Computed values

Ge5Si (space group P2_1), (100) slab, film thickness: 11.8 Å, termination: H by GAM → ionization energy 4.78 eV